With r²SCAN, we obtain for Ni at an interstitial site in cubic Be1 Ga1 Ir2 (Fm3̄m) a change in total magnetic moment of the cell on adding one Ni atom of 0.89 Bohr magnetons.

With r²SCAN, we obtain for interstitial Ni in CoB (Pnma) a change in total magnetic moment of the cell on adding one Ni atom of 1.22 Bohr magnetons.